aluminium nitride (AlN), Y-on-Al substitution (YAl), charge +1, spin 1/2, about Cs symmetry, nucleus: Al with 4 N at 1.86 to 1.90 Å, 5.27 Å from the atom with the most spin, mean of 2 alike by r2SCAN on HSE06 geometries (remark: the isotropic part lacks core polarization) -> isotropic ²⁷Al HFCC 1.53 MHz, ²⁷Al dipolar hyperfine coupling b (A∥ = a_iso + 2b) 0.18 MHz